{"formula": "tetragonal AlBSb2", "sg": "P-4m2, tetragonal", "xc": "r²SCAN", "volume [Å³ per atom]": 23.5}
{"formula": "tetragonal ZrHfGe2O8", "sg": "I-4m2, tetragonal", "case": "-3% isotropic strain within the (100) plane", "xc": "ωB97X", "computed direct gap Eg,dir [eV]": 11.93}
{"formula": "monoclinic Tl2CaI4", "sg": "C2/m, monoclinic", "case": "-3.6% uniaxial deformation along [010]", "xc": "GGA-PBEsol", "static dielectric constant": 10.8}
{"formula": "monoclinic In6Zn3HfLa2", "sg": "C2/m, monoclinic", "xc": "PET-MAD-S 1.6 (machine-learned potential)", "formation enthalpy [eV/atom]": -0.35}
{"formula": "monoclinic Zn3CdS3Te", "sg": "Cm, monoclinic", "case": "+3% uniaxial deformation along [100]", "xc": "PET-OMAD-S (machine-learned potential)", "total energy per atom referenced to zero strain [meV per atom]": 4.488, "uniaxial stress σ (positive in tension) [GPa]": 2.122}
{"formula": "hexagonal SnNi", "sg": "P63/mmc, hexagonal", "case": "-1.5% uniaxial deformation along [0001]", "xc": "PET-MAD-S 1.6 (machine-learned potential)", "remark": "without LO-TO splitting", "highest Γ-point phonon frequency [cm^-1]": 271}
{"formula": "cubic Cu4AgNb", "sg": "F-43m, cubic", "xc": "PET-OMat-S (machine-learned potential)", "formation enthalpy [eV/atom]": 0.10}
{"formula": "tetragonal Ga4Ti3HfSb4", "sg": "I4mm, tetragonal", "xc": "OFR2", "volume [Å³ per atom]": 19.3}